Simulation summary

Q: What does PET-OMat-S (machine-learned potential) give for monoclinic ordered CdSe0.25Te0.75 (Pm)?
A: The ΔE_f is -0.49 eV/atom.

Q: What does r2SCAN meta-GGA give for Pt3Cd2Cu (P-3m1) (on the lattice of Pt3Ag2Cu)?
A: The calculated energy gap is 0.00 eV.

Q: What does HSE12 give for K4Be4AsP3 (Imm2)?
A: The cell volume per atom is 21.2 Å³/atom.

Q: What does DFT (PBEsol) give for orthorhombic MgTaPt2 (Pmm2)?
A: The lowest q = 0 optical phonon frequency ν_opt (minus sign if imaginary) is 59.55 cm-1, the EPC constant λ is 0.583 and the mean free path l_e of conduction electrons at 300 K is 5.747 nm.

Q: What does BEEF-vdW give for trigonal SrGeSO6 (P312)?
A: The ΔE_f is -1.67 eV/atom.

Task: estimate the PET-MAD-S 1.6 (machine-learned potential) result for orthorhombic NbTiSi2 (Amm2) (remark: without LO-TO splitting).
Answer: maximum zone-center phonon frequency (no LO-TO splitting) 460 cm-1

Q: What does r2SCAN meta-GGA give for tetragonal AgAlSe2 (P-4m2) (remark: without LO-TO splitting)?
A: The maximum zone-center phonon frequency (no LO-TO splitting) is 395 cm-1.

Task: estimate the SevenNet-0 (machine-learned potential) result for monoclinic SrPbNb2O8 (C2/m) (remark: without LO-TO splitting).
Answer: maximum zone-center phonon frequency (no LO-TO splitting) 884 cm-1